Relaxed structures from a DFT study of In on Si's site at the Si core of the basal 90° Shockley partial in SiC (P63mc)

They can include metastable forms and reference structures, such as a clean host or a free molecule. Learned potentials proposed many of the starting structures, and made any amorphous part.

The defect in the dipole's cell (C448InSi447, charge -1), relaxed in r2SCAN:
896
Lattice="19.5527 -20.1928 -1.5565 17.7566 20.1928 1.5522 0 0 12.3107" pbc="T T T"
Si 8.973 -2.386 -0.185
C 8.888 -5.504 -0.063
C 26.393 -2.783 -0.093
C 17.59 -17.962 -0.014
Si 19.377 -17.342 -0.009
C 19.46 -15.448 -0.011
Si 15.948 -14.787 -0.011
Si 21.247 -14.824 -0.012
C 15.975 -12.898 -0.011
C 21.284 -12.923 -0.014
Si 14.208 -12.271 -0.011
Si 19.513 -12.289 -0.012
Si 24.853 -12.31 -0.02
C 14.204 -10.398 -0.012
C 19.517 -10.398 -0.012
C 24.862 -10.401 -0.015
Si 12.427 -9.789 -0.014
Si 17.74 -9.765 -0.011
Si 23.078 -9.762 -0.013
Si 28.431 -9.757 -0.016
C 12.408 -7.915 -0.019
C 17.713 -7.874 -0.011
C 23.061 -7.859 -0.011
C 28.44 -7.831 -0.01
Si 8.881 -7.354 -0.035
Si 14.167 -7.282 -0.012
Si 19.482 -7.243 -0.01
Si 24.842 -7.212 -0.01
Si 30.234 -7.205 -0.021
C 14.124 -5.405 -0.009
C 19.423 -5.354 -0.009
C 24.795 -5.321 -0.008
C 30.267 -5.301 -0.03
Si 10.641 -4.887 -0.019
Si 5.409 -4.813 -0.021
Si 15.868 -4.748 -0.007
Si 21.189 -4.711 -0.01
Si 32.087 -4.683 -0.017
Si 26.577 -4.641 -0.002
C 10.651 -3.056 -0.009
C 5.494 -2.927 -0.019
C 15.766 -2.857 0
C 21.068 -2.816 -0.013
C 32.216 -2.781 -0.039
Si 13.984 -2.254 0.003
Si 3.794 -2.239 0.01
Si 19.256 -2.201 -0.006
Si 24.601 -2.15 -0.022
Si 30.428 -2.112 -0.027
C 13.781 -0.366 0.027
C 19.049 -0.314 -0.003
C 36.023 -0.302 -0.007
C 4.06 -0.346 0.071
Si 5.935 0.243 0.122
Si 11.989 0.229 0.07
Si 27.2 0.572 0.377
Si 9.405 0.205 1.201
C 8.072 -3.028 1.362
Si 25.091 0.509 1.405
C 8.969 2.095 1.413
C 20.239 -17.979 1.533
C 22.123 -15.467 1.529
C 16.814 -15.428 1.528
Si 23.922 -14.851 1.521
Si 18.589 -14.807 1.527
C 13.329 -12.874 1.529
C 18.625 -12.911 1.527
C 23.954 -12.941 1.521
Si 16.859 -12.279 1.527
Si 22.178 -12.298 1.525
C 11.548 -10.407 1.527
C 16.858 -10.396 1.527
C 22.186 -10.401 1.526
C 27.538 -10.41 1.521
Si 9.771 -9.807 1.524
Si 15.082 -9.775 1.527
Si 20.404 -9.765 1.528
Si 25.759 -9.753 1.524
C 9.762 -7.942 1.511
C 15.058 -7.892 1.526
C 20.38 -7.867 1.529
C 25.756 -7.836 1.528
Si 11.526 -7.325 1.526
Si 16.819 -7.257 1.529
Si 22.157 -7.233 1.529
Si 27.545 -7.169 1.533
C 6.256 -5.457 1.516
C 11.505 -5.463 1.529
C 16.764 -5.372 1.531
C 22.099 -5.34 1.53
C 27.545 -5.244 1.543
Si 8.028 -4.877 1.457
Si 13.237 -4.787 1.529
Si 18.518 -4.728 1.531
Si 23.876 -4.691 1.532
Si 29.417 -4.641 1.53
C 2.895 -2.872 1.541
C 13.163 -2.896 1.541
C 18.401 -2.835 1.534
C 23.751 -2.795 1.534
C 29.686 -2.806 1.525
Si 6.374 -2.358 1.526
Si 11.393 -2.31 1.526
Si 16.603 -2.217 1.541
Si 21.927 -2.185 1.532
Si 33.137 -2.172 1.526
C 21.686 -0.298 1.53
C 33.378 -0.276 1.502
Si 19.891 0.324 1.54
Si 35.172 0.337 1.524
Si 29.976 0.445 1.528
C 14.38 2.178 1.549
C 19.724 2.218 1.542
Si 5.185 2.797 1.544
Si 10.753 2.758 1.515
Si 16.153 2.821 1.545
Si 21.471 2.859 1.54
Si 31.879 2.915 1.544
C 5.251 4.697 1.535
C 10.688 4.66 1.53
C 16.067 4.712 1.542
C 21.396 4.746 1.546
C 31.935 4.798 1.544
Si 7.058 5.309 1.508
Si 12.47 5.317 1.539
Si 17.838 5.354 1.543
Si 28.428 5.463 1.55
C 7.078 7.229 1.526
C 12.444 7.227 1.54
C 17.798 7.25 1.543
C 23.118 7.281 1.548
C 28.426 7.329 1.543
Si 10.654 7.857 1.537
Si 16.013 7.87 1.542
Si 21.342 7.885 1.545
Si 26.65 7.917 1.549
C 10.657 9.772 1.54
C 16.007 9.764 1.543
C 21.328 9.764 1.543
C 26.642 9.778 1.539
Si 14.229 10.404 1.543
Si 19.558 10.395 1.543
Si 24.866 10.382 1.54
C 14.253 12.309 1.546
C 19.572 12.286 1.544
C 24.864 12.25 1.535
Si 16.04 12.931 1.546
Si 21.347 12.898 1.542
C 16.1 14.824 1.548
C 21.391 14.78 1.543
Si 17.895 15.45 1.548
Si 16.268 17.995 1.55
In 27.619 -2.095 1.591
C 11.154 -0.421 1.592
C 1.353 -0.317 1.551
C 16.386 -0.331 1.558
Si 3.157 0.302 1.567
Si 14.567 0.285 1.582
C 3.359 2.194 1.551
C 30.118 2.333 1.558
C 24.918 2.374 1.555
Si 26.669 2.996 1.609
C 26.665 4.855 1.576
Si 23.149 5.4 1.552
C 18.016 17.346 1.554
C 28.235 -0.027 1.742
C 6.747 -0.523 1.758
C 8.278 -0.527 2.471
Si 8.808 -2.358 2.905
Si 8.88 -7.34 3.045
C 8.876 -5.48 3.02
Si 10.615 -4.831 3.049
C 24.398 -0.251 3.007
C 30.846 -0.235 3.022
Si 22.553 0.351 3.05
Si 7.943 2.72 2.971
C 7.956 4.642 3.025
C 17.585 -17.962 3.067
Si 19.373 -17.341 3.07
C 19.457 -15.448 3.067
Si 15.954 -14.779 3.067
Si 21.244 -14.823 3.066
C 15.979 -12.894 3.067
C 21.283 -12.923 3.065
Si 14.21 -12.274 3.069
Si 19.511 -12.289 3.067
Si 24.855 -12.311 3.057
C 14.205 -10.401 3.067
C 19.517 -10.398 3.067
C 24.864 -10.402 3.063
Si 12.43 -9.794 3.065
Si 17.739 -9.767 3.067
Si 23.079 -9.762 3.065
Si 28.431 -9.755 3.062
C 12.414 -7.925 3.06
C 17.712 -7.875 3.068
C 23.063 -7.858 3.067
C 28.439 -7.83 3.071
Si 14.169 -7.283 3.063
Si 19.481 -7.244 3.068
Si 24.844 -7.211 3.067
Si 30.234 -7.204 3.076
C 14.127 -5.406 3.064
C 19.422 -5.356 3.071
C 24.8 -5.319 3.07
C 30.269 -5.3 3.089
Si 5.41 -4.819 3.065
Si 15.868 -4.746 3.07
Si 21.187 -4.713 3.07
Si 32.093 -4.689 3.076
Si 26.582 -4.635 3.103
C 5.499 -2.941 3.073
C 10.573 -2.936 3.056
C 15.763 -2.853 3.077
C 21.061 -2.82 3.071
C 32.232 -2.797 3.096
Si 3.789 -2.248 3.08
Si 13.975 -2.247 3.085
Si 19.253 -2.202 3.074
Si 24.635 -2.15 3.078
Si 30.461 -2.113 3.062
C 13.695 -0.365 3.14
C 3.978 -0.35 3.11
C 19.039 -0.317 3.072
C 36.013 -0.3 3.077
Si 5.769 0.241 3.146
Si 0.511 0.321 3.094
Si 17.243 0.31 3.085
Si 32.581 0.366 3.057
C 6.072 2.131 3.067
C 11.662 2.12 3.086
C 17.068 2.204 3.082
C 22.354 2.242 3.082
C 32.726 2.265 3.078
Si 2.492 2.83 3.093
Si 13.453 2.783 3.089
Si 18.825 2.841 3.079
Si 24.075 2.922 3.101
Si 34.496 2.874 3.078
Si 29.29 3.015 3.097
C 13.377 4.681 3.08
C 18.74 4.729 3.081
C 24.031 4.798 3.101
C 29.307 4.867 3.085
Si 9.76 5.281 3.064
Si 15.157 5.335 3.082
Si 20.501 5.371 3.083
Si 25.783 5.447 3.11
Si 31.077 5.445 3.082
C 9.758 7.208 3.074
C 15.122 7.238 3.081
C 20.463 7.261 3.083
C 25.768 7.315 3.092
Si 7.978 7.865 3.068
Si 13.333 7.862 3.081
Si 18.683 7.877 3.082
Si 23.993 7.903 3.086
Si 29.311 7.921 3.083
C 13.332 9.767 3.082
C 18.672 9.764 3.082
C 23.982 9.77 3.08
Si 11.553 10.422 3.08
Si 16.898 10.399 3.082
Si 22.21 10.389 3.081
C 11.569 12.342 3.083
C 16.92 12.297 3.084
C 22.216 12.27 3.08
Si 18.7 12.918 3.084
Si 23.989 12.867 3.074
Si 13.365 12.955 3.083
C 18.757 14.807 3.086
C 13.416 14.854 3.084
Si 20.541 15.427 3.084
Si 15.225 15.469 3.086
C 15.348 17.367 3.088
Si 18.918 17.979 3.094
Si 11.819 0.22 3.187
C 27.536 2.418 3.17
C 26.403 -2.779 3.254
Si 27.899 0.605 3.447
Si 8.341 0.214 4.293
C 8.058 -3.007 4.496
Si 29.985 0.547 4.476
C 8.797 2.082 4.502
C 20.238 -17.978 4.608
C 22.123 -15.465 4.604
C 16.809 -15.433 4.607
Si 18.587 -14.81 4.607
Si 23.922 -14.849 4.596
C 13.323 -12.886 4.607
C 18.624 -12.913 4.606
C 23.954 -12.94 4.596
Si 16.857 -12.28 4.607
Si 22.178 -12.297 4.603
C 11.549 -10.408 4.604
C 16.857 -10.397 4.607
C 22.187 -10.399 4.605
C 27.538 -10.411 4.598
Si 9.772 -9.808 4.599
Si 15.082 -9.774 4.606
Si 20.405 -9.763 4.606
Si 25.758 -9.754 4.602
C 9.763 -7.944 4.584
C 15.057 -7.89 4.605
C 20.383 -7.865 4.607
C 25.756 -7.835 4.607
Si 11.525 -7.322 4.589
Si 16.818 -7.256 4.607
Si 22.161 -7.228 4.606
Si 27.544 -7.18 4.614
C 6.257 -5.463 4.597
C 11.503 -5.458 4.582
C 16.762 -5.372 4.609
C 22.106 -5.334 4.61
C 27.533 -5.26 4.631
Si 8.02 -4.868 4.556
Si 13.243 -4.798 4.603
Si 18.517 -4.728 4.61
Si 23.883 -4.674 4.608
Si 29.336 -4.604 4.602
C 2.898 -2.866 4.621
C 13.177 -2.917 4.612
C 18.399 -2.835 4.613
C 23.746 -2.774 4.621
C 29.338 -2.634 4.592
Si 11.412 -2.364 4.626
Si 6.378 -2.299 4.608
Si 16.604 -2.218 4.617
Si 21.921 -2.18 4.613
Si 33.152 -2.172 4.616
C 1.368 -0.317 4.641
C 16.399 -0.331 4.623
C 21.682 -0.296 4.582
C 33.38 -0.277 4.612
Si 14.592 0.287 4.64
Si 19.887 0.325 4.602
Si 35.171 0.339 4.62
Si 25.122 0.383 4.596
C 3.373 2.188 4.635
C 14.396 2.18 4.623
C 19.718 2.219 4.617
C 24.961 2.287 4.634
C 30.155 2.403 4.626
Si 10.683 2.686 4.598
Si 5.205 2.782 4.627
Si 16.161 2.824 4.621
Si 21.463 2.861 4.617
Si 31.902 2.942 4.619
C 10.655 4.62 4.609
C 5.259 4.687 4.615
C 16.071 4.714 4.619
C 21.393 4.749 4.621
C 31.947 4.816 4.62
Si 7.065 5.295 4.587
Si 12.453 5.297 4.616
Si 17.841 5.355 4.62
Si 23.142 5.413 4.628
Si 28.427 5.453 4.633
C 7.081 7.221 4.603
C 12.436 7.216 4.617
C 17.799 7.251 4.62
C 23.114 7.289 4.625
C 28.426 7.322 4.625
Si 10.652 7.857 4.614
Si 16.014 7.871 4.62
Si 21.339 7.888 4.622
Si 26.65 7.915 4.628
C 10.657 9.773 4.618
C 16.007 9.765 4.62
C 21.327 9.766 4.62
C 26.642 9.776 4.617
Si 14.229 10.406 4.62
Si 19.556 10.395 4.621
Si 24.867 10.384 4.618
C 14.252 12.312 4.622
C 19.571 12.285 4.622
C 24.865 12.255 4.612
Si 16.04 12.932 4.623
Si 21.346 12.897 4.62
C 16.1 14.825 4.625
C 21.39 14.778 4.621
Si 17.895 15.451 4.626
C 18.015 17.349 4.633
Si 16.264 17.995 4.631
Si 27.336 -2.074 4.683
C 6.596 -0.403 4.687
Si 3.185 0.298 4.667
Si 26.67 2.988 4.684
C 26.66 4.848 4.657
C 11.023 -0.534 4.836
C 26.899 -0.222 4.787
C 9.482 -0.554 5.513
Si 8.973 -2.386 5.97
C 17.587 -17.964 6.142
Si 19.375 -17.342 6.147
C 19.459 -15.449 6.145
Si 15.941 -14.795 6.145
Si 21.246 -14.825 6.144
C 15.971 -12.904 6.144
C 21.284 -12.923 6.142
Si 14.206 -12.274 6.144
Si 19.512 -12.289 6.144
Si 24.853 -12.31 6.135
C 14.203 -10.4 6.143
C 19.518 -10.398 6.144
C 24.863 -10.401 6.141
Si 12.427 -9.789 6.142
Si 17.74 -9.766 6.145
Si 23.082 -9.756 6.143
Si 28.433 -9.761 6.139
C 12.408 -7.915 6.137
C 17.713 -7.874 6.145
C 23.07 -7.847 6.145
C 28.442 -7.837 6.147
Si 8.881 -7.354 6.121
Si 14.166 -7.282 6.143
Si 19.483 -7.243 6.146
Si 24.855 -7.197 6.144
Si 30.234 -7.204 6.137
C 8.888 -5.504 6.092
C 14.123 -5.405 6.146
C 19.423 -5.354 6.148
C 30.262 -5.289 6.133
Si 10.641 -4.887 6.136
Si 5.41 -4.813 6.134
Si 15.867 -4.748 6.148
Si 21.187 -4.709 6.147
Si 32.082 -4.687 6.142
C 10.651 -3.056 6.146
C 5.495 -2.927 6.136
C 32.171 -2.782 6.138
Si 30.372 -2.108 6.118
C 24.231 -0.262 6.102
C 30.654 -0.214 6.083
Si 22.488 0.346 6.128
Si 32.505 0.371 6.126
C 11.688 2.122 6.141
Si 7.955 2.724 6.09
C 7.96 4.645 6.125
Si 9.76 5.284 6.144
Si 7.978 7.865 6.145
C 24.821 -5.285 6.15
Si 26.616 -4.613 6.185
C 15.764 -2.857 6.155
C 21.057 -2.815 6.151
Si 13.983 -2.254 6.158
Si 3.795 -2.239 6.166
Si 19.25 -2.2 6.153
Si 24.625 -2.121 6.168
C 13.78 -0.366 6.182
C 4.061 -0.346 6.226
C 19.047 -0.314 6.154
C 36.024 -0.303 6.152
Si 11.989 0.229 6.226
Si 0.507 0.323 6.168
Si 17.237 0.31 6.166
C 6.103 2.14 6.183
C 17.065 2.203 6.162
C 22.345 2.244 6.152
C 32.707 2.26 6.157
C 27.518 2.359 6.231
Si 2.49 2.833 6.167
Si 13.464 2.795 6.152
Si 18.824 2.839 6.159
Si 24.068 2.93 6.155
Si 29.273 2.949 6.177
Si 34.487 2.868 6.159
C 13.382 4.688 6.155
C 18.74 4.728 6.16
C 24.027 4.803 6.161
C 29.295 4.825 6.17
Si 15.16 5.338 6.156
Si 20.501 5.37 6.161
Si 25.781 5.447 6.185
Si 31.065 5.427 6.16
C 9.759 7.21 6.151
C 15.124 7.239 6.158
C 20.462 7.26 6.161
C 25.767 7.315 6.17
Si 13.334 7.86 6.155
Si 18.683 7.877 6.16
Si 23.992 7.903 6.164
Si 29.31 7.922 6.161
C 13.334 9.764 6.157
C 18.672 9.764 6.16
C 23.982 9.77 6.158
Si 11.555 10.415 6.158
Si 16.898 10.399 6.16
Si 22.21 10.389 6.159
C 11.576 12.328 6.163
C 16.92 12.297 6.161
C 22.216 12.269 6.158
Si 13.369 12.95 6.164
Si 18.7 12.918 6.161
Si 23.99 12.865 6.153
C 13.424 14.847 6.168
C 18.757 14.808 6.164
Si 20.541 15.429 6.163
Si 15.229 15.467 6.167
C 15.357 17.364 6.176
Si 18.92 17.98 6.175
C 26.558 -2.677 6.269
Si 5.936 0.243 6.277
Si 27.173 0.537 6.52
Si 9.405 0.205 7.356
C 8.073 -3.028 7.518
Si 8.028 -4.877 7.612
Si 25.081 0.529 7.559
C 8.969 2.095 7.568
C 20.239 -17.98 7.688
C 22.124 -15.467 7.684
C 16.81 -15.431 7.683
Si 23.922 -14.851 7.676
Si 18.587 -14.809 7.682
C 13.326 -12.88 7.684
C 18.623 -12.913 7.682
C 23.954 -12.941 7.676
Si 16.857 -12.281 7.682
Si 22.179 -12.296 7.68
C 11.548 -10.408 7.682
C 16.857 -10.398 7.682
C 22.188 -10.396 7.681
C 27.538 -10.411 7.677
Si 9.771 -9.807 7.68
Si 15.082 -9.776 7.682
Si 20.406 -9.763 7.683
Si 25.759 -9.754 7.679
C 9.762 -7.942 7.667
C 15.057 -7.893 7.681
C 20.385 -7.864 7.684
C 25.759 -7.833 7.683
Si 11.526 -7.325 7.681
Si 16.818 -7.257 7.684
Si 22.162 -7.226 7.684
Si 27.548 -7.187 7.688
C 6.257 -5.457 7.671
C 11.505 -5.463 7.684
C 16.762 -5.372 7.687
C 22.108 -5.333 7.686
C 27.554 -5.27 7.699
Si 13.237 -4.786 7.684
Si 18.515 -4.727 7.687
Si 23.884 -4.676 7.687
Si 29.384 -4.654 7.686
C 2.897 -2.872 7.696
C 13.163 -2.896 7.697
C 18.393 -2.835 7.689
C 23.757 -2.783 7.69
C 29.455 -2.757 7.686
Si 6.374 -2.358 7.681
Si 11.393 -2.31 7.681
Si 16.599 -2.217 7.697
Si 21.923 -2.179 7.688
Si 33.12 -2.173 7.681
C 11.153 -0.42 7.747
C 1.355 -0.317 7.706
C 16.385 -0.331 7.713
C 21.686 -0.295 7.686
C 33.371 -0.279 7.657
Si 3.158 0.302 7.723
Si 14.566 0.285 7.738
Si 19.89 0.326 7.695
Si 35.169 0.336 7.68
Si 29.932 0.393 7.681
C 3.359 2.194 7.706
C 14.38 2.178 7.705
C 19.723 2.219 7.697
C 30.088 2.291 7.715
C 24.913 2.385 7.708
Si 5.186 2.797 7.699
Si 10.753 2.758 7.67
Si 16.153 2.821 7.701
Si 21.47 2.861 7.696
Si 31.862 2.894 7.7
C 5.252 4.697 7.69
C 10.688 4.66 7.685
C 16.067 4.712 7.697
C 21.395 4.748 7.701
C 26.665 4.849 7.731
C 31.924 4.782 7.699
Si 7.058 5.309 7.663
Si 12.47 5.317 7.694
Si 17.838 5.354 7.698
Si 23.147 5.401 7.708
Si 28.426 5.459 7.705
C 7.078 7.229 7.681
C 12.444 7.226 7.695
C 17.798 7.25 7.698
C 23.117 7.282 7.703
C 28.425 7.325 7.699
Si 10.655 7.855 7.692
Si 16.013 7.87 7.698
Si 21.341 7.885 7.7
Si 26.65 7.918 7.705
C 10.658 9.77 7.696
C 16.007 9.764 7.698
C 21.328 9.764 7.698
C 26.643 9.779 7.694
Si 14.229 10.403 7.698
Si 19.558 10.395 7.698
Si 24.866 10.383 7.696
C 14.254 12.308 7.701
C 19.573 12.286 7.699
C 24.864 12.251 7.69
Si 16.041 12.93 7.701
Si 21.347 12.898 7.697
C 16.101 14.823 7.705
C 21.391 14.78 7.698
Si 17.896 15.449 7.705
C 18.017 17.345 7.713
Si 16.269 17.994 7.71
Si 27.655 -2.09 7.759
Si 26.666 2.989 7.761
C 6.748 -0.523 7.913
C 28.16 -0.234 7.892
C 8.279 -0.527 8.627
Si 8.808 -2.358 9.061
Si 7.943 2.72 9.127
C 17.585 -17.962 9.22
Si 19.373 -17.341 9.224
C 19.457 -15.448 9.222
Si 15.953 -14.78 9.223
Si 21.244 -14.823 9.22
C 15.978 -12.895 9.223
C 21.283 -12.922 9.218
Si 14.209 -12.275 9.223
Si 19.511 -12.288 9.22
Si 24.855 -12.312 9.212
C 14.205 -10.402 9.222
C 19.517 -10.397 9.221
C 24.865 -10.402 9.217
Si 12.43 -9.794 9.22
Si 17.739 -9.767 9.221
Si 23.082 -9.757 9.22
Si 28.432 -9.76 9.217
C 12.414 -7.925 9.215
C 17.712 -7.875 9.222
C 23.07 -7.848 9.222
C 28.442 -7.837 9.225
Si 8.88 -7.34 9.201
Si 14.169 -7.283 9.218
Si 19.482 -7.244 9.223
Si 24.855 -7.199 9.223
Si 30.234 -7.204 9.229
C 8.876 -5.48 9.175
C 14.126 -5.406 9.219
C 19.421 -5.355 9.224
C 24.823 -5.29 9.222
C 30.263 -5.289 9.237
Si 5.41 -4.819 9.22
Si 10.615 -4.831 9.205
Si 15.867 -4.746 9.226
Si 21.186 -4.711 9.223
Si 32.089 -4.695 9.228
Si 26.619 -4.618 9.226
C 5.5 -2.941 9.228
C 10.573 -2.936 9.211
C 15.761 -2.853 9.233
C 21.053 -2.82 9.219
C 32.191 -2.8 9.232
C 26.565 -2.684 9.206
Si 3.79 -2.248 9.236
Si 13.974 -2.247 9.241
Si 19.248 -2.202 9.226
Si 24.667 -2.126 9.196
Si 30.41 -2.114 9.231
C 19.038 -0.316 9.227
C 36.014 -0.301 9.229
C 24.407 -0.239 9.158
C 30.827 -0.248 9.173
Si 0.512 0.321 9.248
Si 17.242 0.31 9.241
Si 22.553 0.355 9.205
Si 32.57 0.361 9.208
C 6.072 2.131 9.222
C 11.661 2.12 9.241
C 17.068 2.204 9.237
C 22.354 2.244 9.237
C 32.716 2.258 9.233
Si 2.492 2.83 9.248
Si 13.452 2.783 9.245
Si 18.825 2.841 9.234
Si 34.49 2.871 9.232
C 7.956 4.642 9.181
C 13.377 4.681 9.235
C 18.74 4.729 9.236
C 29.302 4.854 9.239
Si 9.76 5.28 9.219
Si 15.157 5.335 9.237
Si 20.501 5.371 9.239
Si 31.072 5.437 9.238
C 9.758 7.207 9.229
C 15.122 7.238 9.237
C 20.463 7.261 9.238
C 25.768 7.315 9.246
Si 7.978 7.864 9.224
Si 13.333 7.861 9.236
Si 18.683 7.877 9.237
Si 23.993 7.903 9.242
Si 29.31 7.92 9.238
C 13.332 9.766 9.237
C 18.672 9.764 9.237
C 23.982 9.77 9.236
Si 11.553 10.42 9.235
Si 16.899 10.398 9.237
Si 22.21 10.389 9.236
C 11.57 12.342 9.239
C 16.921 12.296 9.239
C 22.216 12.27 9.235
Si 18.7 12.917 9.239
Si 23.989 12.867 9.229
Si 13.367 12.952 9.238
C 18.758 14.806 9.241
C 13.416 14.851 9.239
Si 20.542 15.427 9.24
Si 15.225 15.468 9.242
C 15.337 17.367 9.243
Si 18.921 17.979 9.249
C 3.978 -0.35 9.265
C 13.695 -0.365 9.295
Si 5.769 0.241 9.301
Si 11.818 0.22 9.342
C 27.531 2.38 9.307
Si 24.073 2.925 9.258
Si 29.281 2.999 9.251
C 24.03 4.8 9.257
Si 25.782 5.448 9.262
Si 27.883 0.562 9.605
Si 8.341 0.214 10.448
Si 29.982 0.541 10.636
C 9.763 -7.944 10.739
Si 11.525 -7.322 10.745
C 11.503 -5.458 10.737
Si 8.02 -4.868 10.711
C 8.058 -3.007 10.651
C 23.751 -2.776 10.73
Si 21.924 -2.18 10.747
C 21.684 -0.296 10.734
C 8.797 2.082 10.657
Si 7.065 5.295 10.743
C 20.238 -17.978 10.762
C 22.123 -15.465 10.758
C 16.811 -15.43 10.761
Si 18.588 -14.809 10.762
Si 23.922 -14.849 10.751
C 13.324 -12.882 10.762
C 18.625 -12.912 10.76
C 23.954 -12.94 10.751
Si 16.858 -12.279 10.761
Si 22.178 -12.297 10.756
C 11.548 -10.407 10.759
C 16.858 -10.396 10.761
C 22.187 -10.399 10.758
C 27.538 -10.411 10.754
Si 9.772 -9.808 10.754
Si 15.082 -9.773 10.76
Si 20.405 -9.763 10.76
Si 25.758 -9.755 10.757
C 15.057 -7.89 10.759
C 20.383 -7.865 10.761
C 25.756 -7.837 10.761
Si 16.818 -7.256 10.761
Si 22.16 -7.228 10.762
Si 27.543 -7.182 10.763
C 6.257 -5.463 10.752
C 16.762 -5.372 10.764
C 22.106 -5.334 10.76
C 27.532 -5.263 10.769
Si 13.243 -4.798 10.759
Si 18.517 -4.728 10.764
Si 23.883 -4.676 10.758
Si 29.336 -4.606 10.768
C 2.898 -2.866 10.776
C 13.177 -2.918 10.768
C 18.399 -2.835 10.768
C 29.34 -2.635 10.77
Si 11.412 -2.364 10.781
Si 6.378 -2.299 10.764
Si 16.604 -2.218 10.772
Si 33.154 -2.173 10.755
Si 27.336 -2.079 10.81
C 6.596 -0.403 10.843
C 1.368 -0.317 10.796
C 16.4 -0.331 10.779
C 33.38 -0.278 10.758
Si 3.185 0.297 10.822
Si 14.592 0.287 10.795
Si 19.888 0.325 10.757
Si 35.171 0.339 10.77
Si 25.125 0.381 10.76
C 3.373 2.188 10.789
C 14.396 2.18 10.778
C 19.718 2.219 10.772
C 24.96 2.285 10.789
C 30.147 2.397 10.779
Si 10.683 2.686 10.754
Si 5.205 2.782 10.782
Si 16.161 2.824 10.776
Si 21.464 2.86 10.774
Si 31.897 2.939 10.775
Si 26.669 2.984 10.829
C 10.655 4.62 10.765
C 5.259 4.687 10.77
C 16.071 4.713 10.775
C 21.393 4.748 10.777
C 26.661 4.845 10.801
C 31.945 4.813 10.775
Si 12.453 5.297 10.771
Si 17.841 5.355 10.776
Si 23.142 5.412 10.784
Si 28.427 5.452 10.787
C 7.08 7.221 10.759
C 12.436 7.215 10.772
C 17.799 7.25 10.776
C 23.114 7.289 10.781
C 28.426 7.321 10.779
Si 10.653 7.855 10.769
Si 16.014 7.87 10.775
Si 21.34 7.888 10.778
Si 26.65 7.915 10.782
C 10.658 9.77 10.772
C 16.008 9.764 10.776
C 21.327 9.765 10.775
C 26.642 9.776 10.772
Si 14.23 10.405 10.775
Si 19.557 10.395 10.776
Si 24.867 10.384 10.773
C 14.253 12.31 10.776
C 19.572 12.285 10.777
C 24.865 12.255 10.767
Si 16.041 12.93 10.777
Si 21.346 12.897 10.775
C 16.101 14.824 10.778
C 21.391 14.778 10.777
Si 17.896 15.451 10.78
C 18.016 17.349 10.785
Si 16.266 17.995 10.781
C 11.023 -0.534 10.991
C 26.899 -0.228 10.961
C 9.482 -0.554 11.668
C 30.674 -0.206 12.237
Si 7.954 2.724 12.245
C 24.231 -0.274 12.256
Si 0.507 0.323 12.322
Si 17.238 0.31 12.321
Si 22.491 0.341 12.284
Si 32.514 0.374 12.278
C 6.102 2.14 12.338
C 11.688 2.121 12.297
C 17.066 2.203 12.318
C 22.347 2.241 12.308
C 32.713 2.264 12.31
Si 2.49 2.834 12.322
Si 13.465 2.795 12.308
Si 18.825 2.838 12.314
Si 24.071 2.925 12.314
Si 34.491 2.87 12.313
Si 29.275 2.96 12.334
C 7.959 4.645 12.28
C 13.382 4.688 12.311
C 18.74 4.727 12.315
C 24.029 4.799 12.317
C 29.297 4.833 12.324
Si 9.76 5.284 12.299
Si 15.16 5.338 12.312
Si 20.502 5.369 12.317
Si 25.783 5.443 12.337
Si 31.068 5.432 12.316
C 9.759 7.21 12.307
C 15.124 7.239 12.313
C 20.463 7.26 12.316
C 25.768 7.312 12.323
Si 7.978 7.865 12.301
Si 13.334 7.86 12.311
Si 18.683 7.876 12.315
Si 23.993 7.902 12.319
Si 29.31 7.922 12.315
C 13.334 9.764 12.312
C 18.672 9.764 12.315
C 23.982 9.77 12.313
Si 11.555 10.415 12.312
Si 16.898 10.399 12.315
Si 22.21 10.388 12.314
C 11.576 12.328 12.314
C 16.92 12.297 12.317
C 22.216 12.269 12.313
Si 13.369 12.949 12.317
Si 18.7 12.918 12.316
Si 23.99 12.865 12.308
C 13.424 14.846 12.318
C 18.757 14.808 12.319
Si 20.541 15.429 12.318
Si 15.23 15.467 12.318
C 15.358 17.364 12.316
Si 18.92 17.98 12.329
C 27.514 2.388 12.373
